Simulation summary

TM run on PuZnGa intermetallic (Imma, No. 74) (remark: doubtful: it includes the strain energy of another functional's geometry) finished: ΔH_mix relative to PuZn2 (Fd-3m) and PuGa2 (Fd-3m) = -29.59 meV atom⁻¹